DFT results

[PBE] NbNiSi (101) surface (P4_2/mmc, no. 131), film 9.9 angstroms in thickness: electronic DOS in a window of about ±0.2 eV centered on the Fermi energy = 0.970 states/eV per atom